VW4Si10 in I4/mmm by TPSS => N(E) within ~0.4 eV of EF 0.209 states/eV per atom